Calculated properties

Nb2Hf2CN2 (Imm2) by PET-OMat-S (machine-learned potential) -> bulk modulus K 228 GPa